Computed values

[r2SCAN-D4//ωB97X-D3(BJ)] gas-phase dissociative ionization e⁻ + SiCl(NMe2)2 → SiCl(NMe2) + NMe2⁺ + 2 e⁻ (remark: not checked against measurements; a ground state's spin is unsure; the ion is taken intact, though it has a lower isomer): 0 K thermochemical threshold energy = 10.58 eV
[HSE06 on r2SCAN geometries] amorphous InGaZnO4 of low density (5.24 g/cm³), O atom (bonded to 1 In and 2 Ga; 2.60 Å from the defect) at an O vacancy (charge 0; the missing O was bonded to 2 Ga and 1 Zn; nearest metals Ga at 1.6 Å, Ga at 1.7 Å, Zn at 2.6 Å, Ga at 3.3 Å and Zn at 3.5 Å) (remark: such values missed their lab check; a learned potential made the glass): oxygen-17 quadrupolar coupling C_Q = 5.44 MHz
[HSE06 + Boltzmann transport with a constant mean free path] LiPd [P-6m2], r²SCAN geometry (remark: the same calculation in r2SCAN missed its lab check; so anisotropic that a polycrystal's value can lie far from the mean): effective carrier density derived from the magnitude of the averaged Hall coefficient at 295 K = 2.98 ×10²² cm⁻³, μH/λ at 295 K (mean free path λ in nm) = 1.69 cm2/V·s
[ωB97M-V/SMD//B3LYP-D4 with 12 explicit outer waters plus a DLPNO-CCSD(T) correction found without them] aqueous complexation equilibrium WO2Cl(OH)2(H2O)⁻ + H⁺ + Cl⁻ = WO2Cl2(OH)(H2O)⁻ + H2O (remark: not checked against measurements, and ωB97M-V/SMD's mean absolute error on binding constants is 1.8 log units): logarithmic equilibrium constant log K at 25 °C = -1.2